formula & space group & case & method & remark & spin polarisation near the Fermi level [%] \\
\hline
MnAuCuAl (110) surface & F-43m & 8.6-Å-thick slab & DFT (LDA) & doubtful & -16.47 \\
MnNiSn (110) surface & F-43m & 8.2-Å-thick slab & DFT-PBEsol & doubtful & -21.16 \\